First-principles data

formula, symmetry, functional, volume [Å³/atom]
tetragonal Ga₃PAs₂, "I4̄m2, no. 119", WC, 22.2